## PdNiGe2 (Pmn21, No. 31), ε_[001] = +0.5%, uniaxial
MACE-MPA-0 (machine-learned potential) results
volume per atom: 15.2 Å³/atom